Simulation summary

## MgAgAs-type TiPtGe, +3% biaxial strain in the (110) plane
DFT-r2SCAN results
calculated bandgap energy: 0.81 eV

## CuSn2 [C2/m, #12]
DFT-HSE06 results
calculated bandgap energy: 0.00 eV

## BN [Fm-3m, #225]
DFT-HSE06 results
calculated bandgap energy: 2.36 eV
lab value: BN (hexagonal (α-BN), P63/mmc): band gap = 6.0 eV (approximate)

## Sn5SSe3Te [R3m, #160], +0.75% uniaxial strain along [0001]
SevenNet-l3i5 (machine-learned potential) results
E_strained − E_unstrained: 0.083 meV per atom
applied uniaxial stress (σ > 0 for tension): 0.132 GPa

## Sr3SbBr3 [Pm-3m, #221]
DD-r2SCANH results
calculated direct gap E_g,dir: 2.916 eV

## CuC2N3 [Cmcm, #63]
DFT (LDA) results
calculated direct gap E_g,dir: 2.117 eV

## HgZn3SSe3 [Cm]
PET-OMat-S (machine-learned potential) results
remark: without LO-TO splitting
highest phonon wavenumber at q = 0 (without LO–TO splitting): 277 1/cm

## CuAlO2 [C2/m, #12]
DFT-HSE06 results
length of lattice vector a: 2.856 Å
lattice parameter c: 16.96 Å
D_calc: 5.095 g/cm^3
mean NN distance: 1.877 Å
mean separation ⟨d⟩ between aluminum and its 6 closest neighbors: 1.908 Å
lab value: CuAlO2 (rhombohedral, R-3m): density = 5.104 g/cm³ (X-ray)